We ran MS-B86bl on Tl2BaTe4 [Cccm] (remark: doubtful: it includes the strain energy of another functional's geometry) and found that its E_f is -0.64 eV atom⁻¹.
When VNi5 [Cmmm] is calculated with HSE (remark: without LO-TO splitting), the highest phonon wavenumber at q = 0 (without LO–TO splitting) is 293 1/cm.
When RuNb2TiN2 [Imm2] (keeping the TiMo2RuN2 lattice) is calculated with GGA-PBEsol, the resistivity ρ at 300 K is 49.9 micro-ohm cm.
We ran r²SCAN on ordered In0.75Al0.25Bi [R3m] (keeping the In3AlSb4 lattice) and found that its mean density of states in a window of roughly ±0.2 eV centred on EF is 0.031 states/eV per atom.
We ran HSE on HgHfSe2 [P3m1] and found that its computed band gap Eg is 0.80 eV.
We ran r²SCAN on PbO2 [I41/amd] (+1.5% biaxial strain in the (100) plane) and found that its c lattice constant is 10.91 angstrom, its ρ is 8.124 g/cm3, its mean NN distance is 2.166 angstrom, its shortest Pb nearest-neighbour distance is 2.164 angstrom, its longest Pb–X distance (X = first-shell neighbor) is 2.207 angstrom and its (100) out-of-plane strain is -1.186 %. In the lab, unstrained PbO2 (P42/mnm) shows a density of 9.3 g/cm³.
We ran PET-MAD-S 1.6 (machine-learned potential) on RhAsSe [P2_13] (remark: without LO-TO splitting) and found that its highest phonon wavenumber at q = 0 (without LO–TO splitting) is 270 1/cm.
When ZnAl2SeS3 [Cm] is calculated with GGA-PBEsol, the E_f is -0.96 eV atom⁻¹.